First-principles data

beta-CuCl, (11-20) facet, 7.5-Å-thick slab | PBEsol | EA 3.99 eV
MoSSe in No. 164, nanosheet, 1 layer thick | r²SCAN+rVV10 (remark: doubtful) | EA 3.70 eV
ordered PbS0.8Se0.2 in No. 166, (11-20) facet, 4.2-Å-thick slab | PBE | EA 2.93 eV
Ge2STe in R3m, (11-20) surface, 10.0 Å film | PBEsol | EA 4.17 eV
ordered Cd0.5Hg0.5Te in No. 156, (11-20) facet, 9.2-Å-thick slab | PBEsol+D3(BJ) | EA 4.04 eV
Li4PH in No. 88, (0 0 1) facet, 6.0-Å-thick slab | WC | EA 1.83 eV
GeSb2Te4, sheet | PBE (remark: doubtful) | EA 4.63 eV
BiSbSeTe2 in C2/m, sheet, 1 layer | HSE06@PBE | EA 4.15 eV